DFT results

Ga₃Ni₃RuTi (space group Amm2) | MACE-MPA-0 (machine-learned potential) | bulk modulus B0: 166 GPa
CoIr₄Pd₃Sr₈ (space group R3m) | LDA (remark: doubtful: it includes the strain energy of another functional's geometry) | heat of formation: -0.2 eV atom⁻¹